amorphous Si0.53Ca0.47O1.53 by r²SCAN+rVV10 (remark: a learned potential made the glass) -> gravimetric density 2.794 g/cm³, elastic modulus 70.936 GPa, average coordination number of the cations 5.025, mean bond length 2.064 angstrom, formation energy E_f -3.197 eV/atom
amorphous Nb0.58Ti0.32Zr0.1O2.29 by r²SCAN+rVV10 (remark: a learned potential made the glass) -> gravimetric density 4.440 g/cm³, elastic modulus 95.748 GPa, average coordination number of the cations 5.710, mean bond length 1.979 angstrom, formation energy E_f -3.050 eV/atom